r2SCAN with HSE06 band edges gives Dy on Cd2SeTe(001) (remark: this method failed a lab check: a barrier's change between two contacts on one III–V crystal; this method failed a lab check: a barrier's change between two nitrides or other such compounds on Si or Ge; 4f levels left out) an electron injection barrier of -0.31 eV and a hole injection barrier of 1.40 eV.
r2SCAN+rVV10 predicts that SrAg5(11-21) on an AlInN2(010) [wurtzite (10-10)] substrate has a shortest nearest-neighbour distance across the interface of 2.20 Å and an interfacial dipole energy of -0.91 eV.
r2SCAN+rVV10 gives Pm-3m TbHg(100) on R-3m CuAlO2(01-12) (remark: this method failed a lab check: work of separation) an ideal work of separation of 2.01 J/m2.
r2SCAN with HSE06 band edges predicts that the largely disordered Cr3Y/HfO2 interface, with 2 interfacial O atoms per nm² (remark: a learned potential made the glass; doubtful) has a hole injection barrier of 4.548 eV.